Calculated properties

Mg-Rh-In compound Mg2RhIn5 in P4/mmm, #123, (1 1 0) slab
functional: r²SCAN
remark: on (110), O next to Mg, H to Rh
H2O dissociation barrier relative to the adsorbed molecule at the r2SCAN level: 0.81 eV
E_TS(H2O dissociation, r²SCAN): -0.353 eV

(1 1 2) CuRu2Ni2LiSi2 surface in P-4m2, #115
functional: r²SCAN
remark: on (112), O next to Li and Ni, H to Ru
H2O dissociation barrier relative to the adsorbed molecule at the r2SCAN level: 0.42 eV
E_TS(H2O dissociation, r²SCAN): -0.36 eV

MnCoB3 in Cmcm, (131) surface
functional: r²SCAN
remark: on (131), O next to B, H to Co
H2O dissociation barrier relative to the adsorbed molecule at the r2SCAN level: 1.05 eV
r2SCAN activation energy for H2O dissociation from the gas phase: 0.51 eV
E_TS(H2O dissociation, r²SCAN): 0.507 eV

Hf-In compound HfIn in P4/mmm, #123, (1 0 1) slab
functional: r²SCAN
remark: on (101), next to Hf
H2O dissociation barrier relative to the adsorbed molecule at the r2SCAN level: 0.42 eV
r2SCAN energy of H2O fragments coadsorbed on neighboring sites: -2.49 eV
E_TS(H2O dissociation, r²SCAN): -0.395 eV

Dy-Cu-Sn compound Dy3Cu6Sn5 in Immm, #71, (0 1 1) slab
functional: r²SCAN
remark: on the DyCuSn side of (011), O next to Dy, H to Cu and Dy
H2O dissociation barrier relative to the adsorbed molecule at the r2SCAN level: 0.57 eV
r2SCAN energy of H2O fragments coadsorbed on neighboring sites: -1.56 eV
E_TS(H2O dissociation, r²SCAN): -0.409 eV

MnRu6Al5 in Cmmm, (010) surface
functional: r²SCAN
remark: on (010), O next to Al, H to Ru
H2O dissociation barrier relative to the adsorbed molecule at the r2SCAN level: 0.66 eV
r2SCAN activation energy for H2O dissociation from the gas phase: 0.15 eV
E_TS(H2O dissociation, r²SCAN): 0.155 eV

silver gallium selenide Ag2GaSe3 in Cc, #9, (1 1 0) slab
functional: r²SCAN
remark: on the AgSe side of (110), next to Se
H2O dissociation barrier relative to the adsorbed molecule at the r2SCAN level: 1.29 eV
r2SCAN activation energy for H2O dissociation from the gas phase: 0.93 eV
E_TS(H2O dissociation, r²SCAN): 0.933 eV

Ca-Cu-Zn compound CaCu2Zn3 in P6/mmm, #191, (0001) slab
functional: r²SCAN
remark: on the CaCu2 side of (0001), O next to Ca, H to Ca and Cu
H2O dissociation barrier relative to the adsorbed molecule at the r2SCAN level: 0.61 eV
E_TS(H2O dissociation, r²SCAN): -0.137 eV

CuCr2Se4 in Fd-3m, (100) surface
functional: r²SCAN
remark: on the CrSe2 side of (100), O next to Cr, H to Se
H2O dissociation barrier relative to the adsorbed molecule at the r2SCAN level: 1.19 eV
r2SCAN activation energy for H2O dissociation from the gas phase: 0.36 eV
r2SCAN energy of H2O fragments coadsorbed on neighboring sites: 0.05 eV
E_TS(H2O dissociation, r²SCAN): 0.365 eV

Nb-Re-Au compound Nb6ReAu in Pm-3, #200, (1 0 0) slab
functional: r²SCAN
remark: on the Nb side of (100), next to Nb
H2O dissociation barrier relative to the adsorbed molecule at the r2SCAN level: 0.28 eV
r2SCAN energy of H2O fragments coadsorbed on neighboring sites: -2.30 eV
E_TS(H2O dissociation, r²SCAN): -0.648 eV

iron nickel germanide Fe3Ni12Ge in P4/mmm, #123, (0 0 1) slab
functional: r²SCAN
remark: on the Ni side of (001), next to Ni
H2O dissociation barrier relative to the adsorbed molecule at the r2SCAN level: 0.45 eV
r2SCAN energy of H2O fragments coadsorbed on neighboring sites: -1.01 eV
E_TS(H2O dissociation, r²SCAN): -0.026 eV

iron rhodium antimonide FeRhSb4 in P-1, #2, (0 0 1) slab
functional: r²SCAN
remark: on (001), O next to Fe, H to Sb
H2O dissociation barrier relative to the adsorbed molecule at the r2SCAN level: 1.13 eV
r2SCAN activation energy for H2O dissociation from the gas phase: 0.67 eV
r2SCAN energy of H2O fragments coadsorbed on neighboring sites: 0.20 eV
E_TS(H2O dissociation, r²SCAN): 0.667 eV

niobium osmium boride Nb2OsB2 in P4/mnc, #128, (1 0 1) slab
functional: r²SCAN
remark: on (101), O next to Nb, H to Nb and Os
H2O dissociation barrier relative to the adsorbed molecule at the r2SCAN level: 0.37 eV
r2SCAN energy of H2O fragments coadsorbed on neighboring sites: -1.99 eV
E_TS(H2O dissociation, r²SCAN): -0.64 eV

Ti3ZnN in Cmcm, (010) surface
functional: r²SCAN
remark: on (010), nearest to Ti
H2O dissociation barrier relative to the adsorbed molecule at the r2SCAN level: 0.15 eV
E_TS(H2O dissociation, r²SCAN): -0.848 eV

(1 1 0) B2 CoTi surface
functional: r²SCAN
remark: on (110), O next to Ti, H to Co and Ti
H2O dissociation barrier relative to the adsorbed molecule at the r2SCAN level: 0.30 eV
E_TS(H2O dissociation, r²SCAN): -0.576 eV

lanthanum ruthenium boride LaRu3B2 in P6/mmm, #191, (10-10) slab
functional: r²SCAN
remark: on (10−10), O next to La, H to Ru
H2O dissociation barrier relative to the adsorbed molecule at the r2SCAN level: 0.47 eV
E_TS(H2O dissociation, r²SCAN): -0.503 eV